DFT results

- BaCr2As2 [I4/mmm]: r2SCAN average second-order on-site IFC of Ba atoms 53 N/m, average second-order on-site IFC of Cr atoms 119 N/m, average second-order on-site IFC of As atoms 121 N/m
- AuCrSe4 [P2/m]: r2SCAN average second-order on-site IFC of Au atoms 197 N/m, average second-order on-site IFC of Cr atoms 162 N/m, average second-order on-site IFC of Se atoms 127 N/m
- Br6PdSe2 [P-1]: r2SCAN+rVV10 average second-order on-site IFC of Pd atoms 180 N/m, average second-order on-site IFC of Se atoms 167 N/m, average second-order on-site IFC of Br atoms 70 N/m
- mullite-type BiMn2O5: r2SCAN+U average second-order on-site IFC of Bi atoms 165 N/m, average second-order on-site IFC of Mn atoms 377 N/m, average second-order on-site IFC of O atoms 194 N/m
- Ba4InO8Sb [Cmmm]: r2SCAN average second-order on-site IFC of Ba atoms 104 N/m, average second-order on-site IFC of In atoms 275 N/m, average second-order on-site IFC of Sb atoms 572 N/m, average second-order on-site IFC of O atoms 147 N/m
- BiO4Sc [Cmmm]: r2SCAN average second-order on-site IFC of Bi atoms 445 N/m, average second-order on-site IFC of Sc atoms 218 N/m, average second-order on-site IFC of O atoms 185 N/m
- BaGe2O7Ti [C2]: r2SCAN average second-order on-site IFC of Ba atoms 164 N/m, average second-order on-site IFC of Ti atoms 324 N/m, average second-order on-site IFC of Ge atoms 540 N/m, average second-order on-site IFC of O atoms 239 N/m
- lanthanum hydride oxide [P4/nmm]: r2SCAN average second-order on-site IFC of La atoms 186 N/m, average second-order on-site IFC of O atoms 113 N/m, average second-order on-site IFC of H atoms 46 N/m
- BaMgSi [Pnma]: r2SCAN average second-order on-site IFC of Ba atoms 62 N/m, average second-order on-site IFC of Mg atoms 59 N/m, average second-order on-site IFC of Si atoms 70 N/m
- GdK3O8P2 [P21/m]: r2SCAN average second-order on-site IFC of K atoms 50 N/m, average second-order on-site IFC of Gd atoms 210 N/m, average second-order on-site IFC of P atoms 1009 N/m, average second-order on-site IFC of O atoms 313 N/m
- Cr2MnNa2Se6 [C2/m]: r2SCAN average second-order on-site IFC of Na atoms 28 N/m, average second-order on-site IFC of Mn atoms 165 N/m, average second-order on-site IFC of Cr atoms 161 N/m, average second-order on-site IFC of Se atoms 110 N/m
- CaF4Sr [I41/amd]: r2SCAN average second-order on-site IFC of Sr atoms 152 N/m, average second-order on-site IFC of Ca atoms 122 N/m, average second-order on-site IFC of F atoms 82 N/m
- BaMo2O14P4 [C2/c]: r2SCAN+U average second-order on-site IFC of Ba atoms 71 N/m, average second-order on-site IFC of Mo atoms 385 N/m, average second-order on-site IFC of P atoms 1022 N/m, average second-order on-site IFC of O atoms 368 N/m
- Ca2SeS [P4/mmm]: r2SCAN average second-order on-site IFC of Ca atoms 83 N/m, average second-order on-site IFC of Se atoms 100 N/m, average second-order on-site IFC of S atoms 77 N/m
- MgSnTeO6 [P-31c]: r2SCAN average second-order on-site IFC of Mg atoms 210 N/m, average second-order on-site IFC of Sn atoms 348 N/m, average second-order on-site IFC of Te atoms 753 N/m, average second-order on-site IFC of O atoms 247 N/m
- CuF7Ru [Imma]: r2SCAN average second-order on-site IFC of Cu atoms 223 N/m, average second-order on-site IFC of Ru atoms 838 N/m, average second-order on-site IFC of F atoms 157 N/m
- CI3LiN2Sr2 [Fd-3m]: r2SCAN average second-order on-site IFC of Li atoms 19 N/m, average second-order on-site IFC of Sr atoms 70 N/m, average second-order on-site IFC of C atoms 856 N/m, average second-order on-site IFC of N atoms 473 N/m, average second-order on-site IFC of I atoms 41 N/m
- Hf2TiN [Immm]: r2SCAN average second-order on-site IFC of Hf atoms 196 N/m, average second-order on-site IFC of Ti atoms 193 N/m, average second-order on-site IFC of N atoms 239 N/m
- AgI4LiMn [I-4]: r2SCAN+U+rVV10 average second-order on-site IFC of Li atoms 34 N/m, average second-order on-site IFC of Ag atoms 41 N/m, average second-order on-site IFC of Mn atoms 89 N/m, average second-order on-site IFC of I atoms 58 N/m
- SrPtGe3 [I4mm]: r2SCAN average second-order on-site IFC of Sr atoms 65 N/m, average second-order on-site IFC of Pt atoms 156 N/m, average second-order on-site IFC of Ge atoms 109 N/m
- Ge3Hf5 [P63/mcm]: r2SCAN average second-order on-site IFC of Hf atoms 179 N/m, average second-order on-site IFC of Ge atoms 165 N/m
- AuBr2Cl2Rb [C2/c]: r2SCAN+rVV10 average second-order on-site IFC of Rb atoms 23 N/m, average second-order on-site IFC of Au atoms 273 N/m, average second-order on-site IFC of Br atoms 77 N/m, average second-order on-site IFC of Cl atoms 92 N/m
- FO3TaZn [P-1]: r2SCAN average second-order on-site IFC of Zn atoms 178 N/m, average second-order on-site IFC of Ta atoms 649 N/m, average second-order on-site IFC of O atoms 268 N/m, average second-order on-site IFC of F atoms 112 N/m
- Sr3As4 [Fdd2]: r2SCAN+rVV10 average second-order on-site IFC of Sr atoms 72 N/m, average second-order on-site IFC of As atoms 96 N/m